Calculated properties

DFT-r2SCAN run on Co (No. 225), Cu_Co + C_i defect complex, 108 atoms in the defect-free supercell finished: Cu–C separation in the most stable configuration found = 3.04 Å